DFT results

r2SCAN meta-GGA predicts that HfPdAs in P-62m, hexagonal (remark: metallic, and in good metals electrons carry most of the heat) has an electronic thermal conductivity from the Wiedemann–Franz law at 300 K of 5.4 W/(m·K), a bulk modulus divided by modulus of rigidity of 3.06, a longitudinal wave speed cL of 4.40 km/s, a shear sound velocity of 2.10 km/s, a mean acoustic wave velocity of 2.36 km/s, a Debye temperature TD of 273 K and a κ_min of 0.72 W/(m·K).

r2SCAN meta-GGA gives Sc6C2NS2 in C2/m, monoclinic an elastic constant C44 of 85.0 GPa, an elastic constant C55 of 91.0 GPa, an elastic constant C66 of 88.9 GPa, an elastic constant C15 of -11.9 GPa, an elastic constant C25 of 9.9 GPa and an elastic constant C35 of -0.1 GPa.

r2SCAN meta-GGA gives La2Ru2Si2C in C2/m, monoclinic a real dielectric function ε1(633 nm) of 5.8 and an Im(ε) at 633 nm of 15.

r2SCAN meta-GGA gives YPd2F8 in C2/m an elastic constant C44 of 10.3 GPa, an elastic constant C55 of 14.1 GPa, an elastic constant C66 of 17.1 GPa, an elastic constant C15 of -23.1 GPa, an elastic constant C25 of 2.8 GPa and an elastic constant C35 of -9.9 GPa.